1. magnesium aluminate [#227], brittle cleavage parallel to the (111) crystallographic plane, spinel structure, cut between atomic planes 0.58 Å apart, Mg outermost on one side and Al on the other: r²SCAN (remark: may depend on the slab's thickness) rigid separation energy (rigidly separated, far apart) 6.989 J/m²
2. titanium nitride [#225], Sn dopant on a N site: optB86b-vdW on r2SCAN geometries (remark: not checked against measurements) solution energy (against bulk Sn and N2) 11.27 eV
3. third intermediate in the aqueous cleavage of the Si-N bond of Si(CH3)(NH2)2-NHSiH3 (a cluster model of SiCN) by two HF, 3 further explicit waters, etchant at 1 mol/L, its parts already together, associative path; at this point: adduct: ωB97M-V/SMD//B3LYP-D4 Si-N Wiberg bond order (bond to the leaving group) 0.61, intrinsic atomic orbital charge on the central Si 1.72 e, intrinsic atomic orbital charge on the leaving N -1.16 e
4. rhombohedral InGaZnO4 (R3m) with Te substituting for 11.1% of the In (1.4×10²¹ dopants per cm³), crystalline, separate Ga and Zn layers, periodic dopants (q = 0, site sym. m), undoped r2SCAN cell, w/o SOC: HSE06 on r2SCAN geometries (remark: not checked against measurements; another form is close in energy, and other methods may prefer it) shift on doping of the lowest level into which the conduction band edge splits -2.121 eV, spectral weight of the lowest level into which the conduction band edge splits 19 %, shift on doping of the second-lowest level into which the conduction band edge splits 0.153 eV, spectral weight of the second-lowest level into which the conduction band edge splits 77 %
5. initially bare ZrN(100), after adsorbing 14.3 Br per nm², removal of one surface atom as Zr(g), 0.84 nm² cell: rev-vdW-DF2//r2SCAN+rVV10 (remark: not checked against measurements; a rebuilt layer, which a real surface needn't reach; an upper bound; its electronic state is in doubt; may include the layer's own relaxation) removal energy (at the easiest site found, with any ligands taken from the surface) 14.30 eV
6. ferroelectric orthorhombic hafnium oxide, pair made of an Y dopant on a Hf site and a C dopant on an O site, charge state -1, 4-fold coordinated O site, C1 symmetry: r²SCAN bond length C-O (at the defect) 1.605 Å, net spin moment 0 μB
7. the aqueous cleavage of the Si-Si bond of SiH(SiH3)2-SiH3 (a cluster model of silicon) by HF, 1 further explicit water, etchant at 1 mol/L, associative path: PBE0-D3(BJ)/SMD//B3LYP-D4 (remark: this method missed its lab check) Gibbs energy barrier at 25 °C (largest rise from the reactants or any minimum reached first) 163.9 kJ/mol, log10 of the Eyring rate per bond in s⁻¹ (25 °C, 1 mol/L of etchant) -15.9
8. amorphous mixed oxide of indium, gallium and zinc in the atomic proportions 1:3:2, O atom (bonded to 1 In, 1 Ga and 1 Zn; 2.62 Å from the defect) at interstitial H (charge -1; as H on metal; nearest metals Ga at 1.8 Å, Zn at 1.8 Å, Zn at 2.8 Å, In at 2.9 Å and Ga at 3.1 Å): LAK on r2SCAN geometries (remark: such values missed their lab check; a learned potential made the glass; usually not the lowest form at this charge) quadrupole coupling C_Q of ¹⁷O 4.96 MHz
9. the reaction CH2C(CH)CH2* → CH2C(C)CH2* + H* on Al-terminated NiAl(100): optB88-vdW//rev-vdW-DF2 (remark: the same calculation in rev-vdW-DF2 missed its lab check; an H atom lies under the surface at this top, so a lower path may exist; a much lower path may exist) activation barrier from the adsorbed reactant 1.80 eV
10. sapphire (alumina), interstitial Fe atom, lowest formation energy configuration for each q: r²SCAN (remark: the spin is unsure; not checked against measurements) transition level above valence band (+3/+2) 1.33 eV, pressure coefficient of the transition level's height above the valence band (+3/+2) -19 meV/GPa, pressure coefficient of the transition level's depth below the conduction band (+3/+2) 69 meV/GPa
11. polar Pca2₁ phase of ZrO2 with 3.12 cat.% Si and 3.12 cat.% Ti, stress-free, one Zr30SiTiO64 SQS, monodomain, 1 = long axis, 3 = polarization direction with fluorite as the nonpolar reference: r²SCAN (remark: not checked against measurements; the polar phase is strongly distorted) piezoelectric constant e31 -0.87 C/m², piezoelectric constant e32 -2.16 C/m², piezoelectric constant e15 -0.17 C/m², piezoelectric constant e24 1.29 C/m²
12. clean Rh(111) surface, band of the C-H stretch of CH3 bonded to N (the higher in wavenumber of 2 such; 2 modes per cell) at the reacting site after the step SiMe3(NMe2) → SiMe3* + NMe2*, 1.0 nm² per periodic cell: r2SCAN+rVV10 (remark: the product may have lower forms) mean length of the stretching bonds 1.098 Å, Cartesian force constant between the bond's two atoms (along the bond) 28.4 eV/Å²
13. aqueous-phase oxidation of SiF3-SnH3 (a cluster representing SiGeSn) at the Si-Sn bond by the HO2⁻ ion, stepwise oxidation mechanism, 3 additional explicit waters, etchant concentration 1 mol/L: LC-ωPBE-D3(BJ)/SMD//B3LYP-D4 (remark: this method missed its lab check) Gibbs energy of the seventh transition state relative to the separated reactants (Sn-O forms, Si-Sn breaks, O-O breaks and 3 H transfers, 25 °C) 3.0 kJ/mol
14. orthorhombic Pmc2₁ MgZnO2 with Mo at 1.3×10²¹ cm⁻³ on 6.25% of Mg sites, ordered alloy, periodic array of neutral dopants, at the undoped r2SCAN lattice, site symmetry 1, no spin-orbit coupling: TASK on r2SCAN geometries (remark: not checked against measurements; another form is close in energy, and other methods may prefer it; its carriers are neither clearly free nor bound) magnetic moment per dopant 3.71 μB, magnetic moment on Mo 2.78 μB, magnetic moment on Mo's neighbors 0.13 μB
15. Mo substituting for Cu at the Σ5 (310)[001] symmetric tilt grain boundary in θ-CuAl2, one segregated atom for every 0.91 nm² of boundary: r²SCAN (remark: not checked against measurements; a lower, rearranged form isn't counted; may depend strongly on the coverage) segregation energy from a substitutional site in bulk CuAl2 (negative if bound) (most stable site) -0.14 eV
16. amorphous mixed oxide of indium, gallium and zinc in the atomic proportions 5:1:6, O atom (bonded to 1 In, 1 Ga and 2 Zn at 1.90 to 2.28 Å), pristine structure from quench run 5: r²SCAN (remark: such values missed their lab check; a learned potential made the glass; the sign means little, as η is near 1) quadrupole coupling C_Q of ¹⁷O 1.88 MHz, field-gradient asymmetry η 0.93
17. the reaction NH* → H* + N* on Ir(100): harmonic transition-state theory on rev-vdW-DF2 (remark: this method missed its lab check on barriers) log10 of the forward rate constant in s⁻¹ (200 °C) 2.8, log10 of the forward rate constant in s⁻¹ (300 °C) 4.6, log10 of the forward rate constant in s⁻¹ (400 °C) 5.9, log10 of the backward rate constant in s⁻¹ (300 °C, per site at unit coverages) 5.4
18. wurtzite gallium nitride, pair made of the Ga vacancy and a Ge dopant on a Ga site, total magnetization (μB): 3 for q = +1, 2 for q = 0: DD-r2SCAN (remark: the spin is unsure; the carrier changes its orbital on the way; such barriers missed their lab check, and real ones can be far lower) Marcus capture barrier (electron capture at charge +1) 1.39 eV, Marcus capture barrier (hole capture at charge 0) 0.19 eV
19. Si–Si scission by aqueous N(CH3)4⁺/OH⁻ in SiH2(OH)-SiH3 (Si cluster model), reactants plus 3 explicit H2O, preformed etchant complex conc. 1 M, associative mechanism: PBE0-D3(BJ)/SMD//B3LYP-D4 (remark: this method missed its lab check) Gibbs energy of the reactant complex relative to the separated reactants (25 °C) -25.1 kJ/mol, Gibbs energy of the first transition state relative to the separated reactants (Si-O forms, 25 °C) 33.6 kJ/mol, Gibbs energy of the first intermediate relative to the separated reactants (adduct, 25 °C) 3.8 kJ/mol, Gibbs energy of the second transition state relative to the separated reactants (Si-Si breaks, 25 °C) 19.4 kJ/mol, Gibbs energy of the second intermediate relative to the separated reactants (with the bond broken and a new group on the center, 25 °C) -13.2 kJ/mol, Gibbs energy of the third transition state relative to the separated reactants (H transfer, 25 °C) -16.8 kJ/mol
20. amorphous indium-gallium oxide (1:5 In:Ga), Ga atom (bonded to 4 O; 3.52 Å from the defect) at interstitial H (charge +1; as a hydroxyl; nearest metals Ga at 2.3 Å, Ga at 2.5 Å, In at 2.8 Å, Ga at 2.8 Å and In at 3.3 Å): r²SCAN (remark: not checked against measurements; a learned potential made the glass; includes a lasting rearrangement of the glass; without the cell's charged background, about 0.2 eV higher per unit of positive charge; with the core hole its sign may differ) initial-state Ga 1s binding-energy shift (relative to its element's mean in the defect-free film) 0.05 eV, initial-state Ga 1s binding-energy shift (relative to the same atom without the defect) -0.04 eV
21. transition state of the gas-phase ligand exchange Pt(CH3)2(cod) + SiH(CH3)3 → PtH(CH3)(cod) + Si(CH3)4, singlet path, step 2 of 2; cod: 1,5-cyclooctadiene: ωB97X-D3(BJ) Pt-C distance (bond that the reaction breaks) 2.29 Å, Pt-C Mayer bond order (bond that the reaction breaks) 0.30, Si-H distance (bond that the reaction breaks) 3.63 Å, Si-H Mayer bond order (bond that the reaction breaks) 0.00, Pt-H distance (bond that the reaction forms) 1.57 Å, Pt-H Mayer bond order (bond that the reaction forms) 0.87
22. zinc-blende indium phosphide, pair made of the P vacancy and a N dopant on a P site, charge state -1, C1 symmetry: r²SCAN mean distance from N to 4 In neighbours (for the defect's N, 64-site cell, one k-point) 2.248 Å, net spin moment 0 μB
23. clean Ti(0001) surface, C atom (in CO; bonded to O, and to 3 Ti of the surface) of reacted Mo(CO)6 (split into C4MoO4 (on Ti), C (on Ti), O (on Ti) and CO (on Ti)), surface coverage 0.84 nm⁻²: PBEsol ΔSCF on r2SCAN+rVV10 geometries (remark: its lab check passed, but had no case like this; other products may be lower) core-level C 1s binding energy (from the Fermi level, calibrated to one measured line) 283.96 eV
24. clean Mo(110) surface, band of the Mo-C stretch of CH3 bonded to Mo and Si (mixed with the skeletal bend at Si bonded to three C and three Mo; symmetric Mo-Si stretch of Si bonded to three C and three Mo; one mode per cell) at the reacting site before the step Cl* + SiMe3* → SiMe3Cl (earlier: SiMe3Cl dissociates at its bond to Cl), 1.1 nm² per periodic cell: rev-vdW-DF2 (remark: not checked against measurements) infrared intensity (per cell, field normal to the surface) 5.0 km/mol
25. low-density amorphous InGaZnO4 (5.53 g/cm³), In atom (with a share of the trapped electrons; neighbours O at 2.14, 2.21, 2.22 and 2.36 Å; H at 1.96 Å; nearest metal Zn at 2.80 Å; 1.93 Å from the defect) at an O vacancy with one H 2.2 Å away (charge -1; as H on metal; the missing O was bonded to 2 In and 1 Ga; the metals nearest to the vacant site are In at 1.4 Å, In at 1.9 Å, Ga at 2.9 Å, Zn at 3.0 Å and Ga at 3.1 Å): r²SCAN (remark: not checked against measurements; a learned potential made the glass; it may ionize in a larger cell; metals trap two of the electrons, and in HSE06 such forms are almost never as stable as charge +1; without the cell's charged background, about 0.2 eV higher per unit of positive charge; with the core hole its sign may differ) initial-state In 1s binding-energy shift (relative to its element's mean in the defect-free film) 0.09 eV, initial-state In 1s binding-energy shift (relative to the same atom without the defect) -0.18 eV
26. SiO2 on the {0001} faces of 4H-SiC, C atom (bonded to 4 Si at 1.90 to 2.03 Å; 1.2 Å from the defect's centre; 0.5 Å into the 4H-SiC from the interface at the C face (000-1) of 4H-SiC) at an O vacancy (charge 0; 0.7 Å into the amorphous SiO2 from the interface at the C face (000-1) of 4H-SiC) in a stack: r2SCAN ΔSCF on HSE06 geometries (remark: atoms' shifts narrowly missed their lab check; one small model of the interface) core-level C 1s binding-energy shift (relative to the mean line inside the 4H-SiC without the defect) 0.64 eV
27. PtAl2 [Fm-3m], Co on Pt's site: RPBE on r2SCAN geometries (remark: not checked against measurements) solution energy (against bulk Co and bulk Pt) 1.90 eV
28. zinc-blende CdTe [F-43m], Au on Cd's site, net spin 1 μB at charge 0 and 0 μB at charge -1: HISS (remark: such values missed their lab check) vertical emission energy if radiative (electron capture at charge 0) 1.28 eV, vertical photoionization energy (electron release from charge -1) 1.60 eV, vertical emission energy if radiative (hole capture at charge -1) 0.25 eV, vertical photoionization energy (hole release from charge 0) 0.57 eV
29. (111) surface of germanium with one H atop every top-layer Ge atom, etch step I(g) → I (on its neighbour Ge), with the surface's Ge-Ge parted (the first reaction of I• near the Ge-Ge back bond of (*Ge)GeI3; once the site has reacted with 2 HI), 1.25 nm² slab cell: rev-vdW-DF2//r2SCAN+rVV10 (remark: not checked against measurements; without the halogen atom's spin-orbit coupling) adsorption energy before reaction (negative if bound) -0.79 eV
30. beta-gallium oxide [#12], pair made of a Si dopant on a Ga site and an Al dopant on a Ga site, charge +1, at a 6-fold site of Ga and a 4-fold site of Ga, Cs symmetry, local vibrational mode: the 3rd highest of 4: r²SCAN (remark: its lab check passed, but had no case like this) isotope shift of the harmonic wavenumber (³⁰Si in place of ²⁸Si at the defect's Si) -9.1 cm-1
31. adsorbate-free rutile-type TiO2(110), ordered monolayer of the alcohol C10H5F17O (R-OH → RO* + H*, R = 1H,1H,2H,2H-perfluorodecyl, H* on a surface anion), packing density 3.49 molecules/nm², 2 per supercell: BEEF-vdW on rev-vdW-DF2 geometries (remark: not checked against measurements; sensitive to the slab's thickness; protons moved, so the layer isn't quite the equation's product) reaction energy per molecule (from the uncoated surface and the gas, negative if favourable) -1.73 eV
32. titanium silicon carbide [#194], vanadium dopant on a Si site: r²SCAN (remark: not checked against measurements) solution energy (against bulk V and bulk Si) 1.41 eV